Simulation summary

| compound | case | theory | remark | result |
|---|---|---|---|---|
| N-on-O substitutional defect near the amorphous HfO2/amorphous InGa3Zn2O8 heterointerface | 6.4 Å into the amorphous InGa3Zn2O8 from interface 1 | TASK | one site in one model; the glass itself may hold the carrier; the same calculation in HSE06 missed its lab check | transition level above valence band of amorphous InGa3Zn2O8 (+1/0) 0.50 eV |
| Sn substituting for Ga, with H added, near the a-Al2O3/a-InGa3Zn2O8 interface | 0.7 Å into the amorphous InGa3Zn2O8 from interface 1 | HISS | one site in one model; the glass itself may hold the carrier; an unsure charge correction; the same calculation in HSE06 missed its lab check | transition level above valence band of amorphous InGa3Zn2O8 (+2/0) 3.39 eV |